First-principles data

Formula & Symmetry & Method & Heat of formation [eV per atom] \\
\hline
trigonal WMoCV & P3m1 & MACE-MPA-0 (machine-learned potential) & 0.15 \\
hexagonal Al$_2$Re & P6$_3$/mmc & DFT (r2SCAN) & 0.23 \\